We ran DFT-r2SCAN on FeMnSbO6 (space group P42nm) and found that its maximum spin magnetic moment on a single atom is 4.120 μB.
When IrPtNi6Si8 (space group Pm) (+2.4% biaxial strain in the (001) plane, other dimensions held) is calculated with optB88-vdW, the average DOS within approximately ±0.4 eV of the Fermi level is 0.288 states/eV per atom.